Computed values

Crystal & Symmetry & Functional & Remark & Result \\
\hline
BaAu2SnS2Se2 & C2 & PBEsol & - & hole mass (harmonic mean over directions) 0.462 m_e \\
In5PAs4 & I-4m2, tetragonal & r2SCAN & doubtful: the gap is so narrow that the bands may be inverted & hole mass (harmonic mean over directions) 0.051 m_e \\
KInS2 & R3m, rhombohedral & r2SCAN & doubtful & hole mass (harmonic mean over directions) 0.836 m_e \\
CaCsSCl & R3m, rhombohedral & rVV10 & doubtful & hole mass (harmonic mean over directions) 1.657 m_e \\
BeMg3Te3S & Cm, monoclinic & r2SCAN & - & hole mass (harmonic mean over directions) 0.498 m_e \\
NaAcSbH & P-6m2, hexagonal & PBEsol & - & hole mass (harmonic mean over directions) 0.688 m_e; shear modulus (Hill average) 29.29 GPa; Young's modulus (Hill average) 73.78 GPa; elastic constant C11 95.43 GPa; elastic constant C12 51.23 GPa \\
Ga4Al3N7 & R3m, rhombohedral & r2SCAN & - & hole mass (harmonic mean over directions) 0.764 m_e; shear modulus (Hill average) 186.2 GPa; Young's modulus (Hill average) 450.6 GPa; elastic constant C11 567.4 GPa; elastic constant C12 130.9 GPa \\
LiSi2P3 & Imm2 & TPSS & doubtful: the gap is so narrow that the bands may be inverted & hole mass (harmonic mean over directions) 0.606 m_e \\
Rb2CdGeS4 & I-4, tetragonal & LDA & - & hole mass (harmonic mean over directions) 0.849 m_e \\
K2SnGeBr6 & R3, rhombohedral & LDA & - & hole mass (harmonic mean over directions) 0.143 m_e \\
SnZn4Se5 & I-4m2 & TASK & - & hole mass (harmonic mean over directions) 1.005 m_e \\
InSeO3F & P21/m, monoclinic & LDA & - & hole mass (harmonic mean over directions) 1.159 m_e \\
Al6NP5 & P3m1, trigonal & r2SCAN & - & hole mass (harmonic mean over directions) 0.428 m_e \\
Mg2Sb2Se3SI2 & Cm & r2SCAN & - & hole mass (harmonic mean over directions) 0.877 m_e; highest zone-centre vibration of the computed cell 290.2 cm⁻¹; energy of mixing from MgSbSe2I and MgSbS2I in the C2/m structure 0.105 meV/atom \\
Ge2Bi2STe4 & R3m, rhombohedral & mBEEF & - & hole mass (harmonic mean over directions) 1.244 m_e \\
Ba2SrIn3Sn3H3 & R3, rhombohedral & mBEEF & - & hole mass (harmonic mean over directions) 0.053 m_e; energy of mixing from BaInSnH and SrInSnH in the P3m1 structure -0.077 meV/atom \\